DFT results

tetragonal ordered BeTe0.5Se0.5 (space group P-4m2, No. 115) by r²SCAN → r.m.s. amplitude of thermal vibration of Be along the c-axis at T = 298 K 0.095 Å, rms displacement of Be perpendicular to c at 298 K 0.096 Å, r.m.s. amplitude of thermal vibration of Te along the c-axis at T = 298 K 0.079 Å, rms displacement of Te perpendicular to c at 298 K 0.078 Å, r.m.s. amplitude of thermal vibration of Se along the c-axis at T = 298 K 0.078 Å, rms displacement of Se perpendicular to c at 298 K 0.080 Å
monoclinic Pd2OF3 (space group Pm, No. 6) by PBEsol+U → 11 component of the elastic stiffness tensor in Voigt notation 95.2 GPa, 12 component of the elastic stiffness tensor in Voigt notation 58.9 GPa, 13 component of the elastic stiffness tensor in Voigt notation 76.3 GPa, 22 component of the elastic stiffness tensor in Voigt notation 158 GPa, 23 component of the elastic stiffness tensor in Voigt notation 67.7 GPa, 33 component of the elastic stiffness tensor in Voigt notation 104 GPa
GaAs, electron transport by PBEsol on HSE06 bands → 300 K drift mobility 13000 cm²/(V s), density-of-states-weighted mobility at 300 K 210 cm²/(V s), diffusion coefficient D at 300 K 340 cm²/s, momentum relaxation time at 300 K 520 fs, acoustic-phonon resistivity share ρac/ρ to the nearest 5% 15, conductivity mass (300 K) 0.069 mₑ
hexagonal NiTa3S6 (space group P6_322, No. 182) by r²SCAN → magnetic moment 0.00 Bohr magnetons per atom